First-principles data

gas-phase reaction Ge(MeCp)2 → Ge(MeCp) + MeCp; ωB97M-V//PBE0-D3(BJ) (remark: not checked against measurements); bond dissociation energy at 298 K (as an enthalpy): 259.5 kJ/mol; ΔG_rxn at 298 K and 1 bar: 201 kJ/mol; ΔG_rxn at 500 K and 1 bar: 159 kJ/mol; ΔG_rxn at 700 K and 1 bar: 118 kJ/mol
loss of Cl⁻ from InCl2(NH2) on gas-phase electron attachment to leave neutral InCl(NH2); B2GP-PLYP-D3(BJ)//ωB97X-D3(BJ) (remark: not checked against measurements); thermodynamic threshold energy at 0 K: 0.28 eV